Q: What does r²SCAN give for C at the Σ17 (530)/[001] STGB of body-centered cubic Mo (interstitial site of lowest energy, 1 impurity atom per 0.87 nm²) (remark: this method missed its lab check)?
A: The E_seg relative to an interstitial site in bulk Mo (negative if bound) is -2.28 eV.

Q: What does GGA-PBEsol give for In diffusion along the Σ5 (210)[001] symmetric tilt grain boundary in fcc Cu (remark: the same calculation in r2SCAN missed its lab check; may depend on the cell's width)?
A: The activation energy for diffusion along [001] (including any defect formation energy) is 1.41 eV, the activation energy for diffusion along [1-20] (including any defect formation energy) is 1.41 eV, the activation energy difference relative to bulk diffusion, along the easiest direction is -0.39 eV and the activation energy in the easiest direction minus the bulk value, plus the segregation energy is -1.34 eV.

Q: What does DFT-LDA give for the layered Ruddlesden-Popper perovskite Ba2TiO4 ((001) film at +2% biaxial strain, space group Cmcm) (remark: not checked against measurements)?
A: The strain-induced energy change ΔE from the zero-stress state is 48.5 meV per formula unit and the mean in-plane stress (positive for tension) is 3.3 GPa.

Task: estimate the TASK result for hcp ruthenium (remark: not checked against measurements).
Answer: ρλ along the a axis at constant λ 5.01 ×10⁻¹⁶ Ω m², product of bulk resistivity and electron mean free path for current along c, with constant mean free path 3.74 ×10⁻¹⁶ Ω m² and (ρ₀λ)_avg, average over transport directions, constant mean free path 4.50 ×10⁻¹⁶ Ω m²

Task: estimate the r2SCAN+rVV10 result for wurtzite AlN with B on 8.33% of the cation sites ((0001) film at -2% biaxial strain, one quasi-random Al44B4N48 cell, uniform polarization reversal through the layered hexagonal structure).
Answer: half of the polarisation reversal 2P_s along the c-axis 148.3 μC/cm2, average relative displacement of anions and cations on polarization reversal 1.224 Å and effective charge per anion over the polarisation reversal path -2.92 e

Task: estimate the r2SCAN+rVV10 result for W(110)-supported Au3 cluster (lowest-energy non-flat-lying structure).
Answer: minimum Au–Au distance within the cluster 2.63 Å, shortest bond length to surface W 2.66 Å, overall charge state of the cluster from Bader charge analysis -1.20 e, total Hirshfeld spin moment of the cluster 0.0 Bohr magnetons and adhesion energy from a single-point free-cluster reference at the supported geometry (positive if bound) 7.66 eV

Q: What does LDA on r2SCAN geometries give for 1/2[1-10](111) slip in cubic AlSb (aluminum antimonide) in F-43m, No. 216 (slip between the closely spaced atomic planes (glide set)) (remark: not checked against measurements)?
A: The γ_us (normal relaxation only) is 2917 mJ/m².

Q: What does HSE give for carbon at an interstitial site in beta-silicon nitride (total magnetic moment 1 μB for q = -1 and 0 μB for q = -2, metastable configuration at q = -1) (remark: other motions may carry the capture; such barriers missed their lab check, and real ones can be far lower)?
A: The E_b (Marcus), electron capture, q = -1 is 0.37 eV.

Q: What does HSE06 on r2SCAN+rVV10 geometries give for m-HfO2 (space group P21/c) with substitutional Ta at 6.25% of cation sites and N at 3.12% of anion sites (fully relaxed Hf30Ta2O62N2 supercell, one special quasi-random structure) (remark: not checked against measurements)?
A: The highest occupied electronic level measured from that of the polar Pca2_1 structure, with energies lined up at the anions is -0.08 eV and the conduction-band-minimum shift from the polar Pca21 phase's value, anion-aligned is -0.15 eV.

Q: What does HSE give for potassium at an interstitial site in diamond (carbon) (remark: the carriers may be the host's own; a lower state may be missing; a further charge may be stable; this method missed its lab check)?
A: The maximum stable charge state, q_max is 1 e and the minimum stable charge q_min is 0.00 e.

Task: estimate the GGA-PBEsol result for a single Ru adatom on Ta(110) with Sn in a quarter of its top layer (remark: the same calculation in r2SCAN+rVV10 missed its lab check on metal adatoms; the added element's arrangement is assumed).
Answer: E_ads (vs. isolated atom, negative = bound) -7.158 eV

Q: What does HSE06 on r2SCAN+rVV10 geometries give for GaN, layered hexagonal, buckling suppressed by constraint, Lu dopant on 50% of cation sites (fully relaxed Ga24Lu24N48 supercell, one special quasi-random structure) (remark: not checked against measurements)?
A: The valence band offset relative to the wurtzite phase (anion-aligned) is 0.89 eV and the ΔE_c relative to wurtzite (anion-aligned) is -0.09 eV.